Computed values

hexagonal TmCo₃B₂ in P6/mmm, no. 191 | DFT (r2SCAN) (remark: metallic, and in good metals electrons carry most of the heat) | bulk over shear modulus 1.52 | longitudinal sound speed 6.51 km/s | transverse sound speed 3.85 km/s | mean sound speed 4.27 km/s | Debye temperature 580 K | minimum lattice thermal conductivity 1.6 W/(m K)
Ruddlesden–Popper NaPrTiO₄ | DFT (r2SCAN) | bulk over shear modulus 2.19 | longitudinal sound speed 6.33 km/s | transverse sound speed 3.37 km/s | mean sound speed 3.77 km/s | Debye temperature 477 K | minimum lattice thermal conductivity 1.3 W/(m K)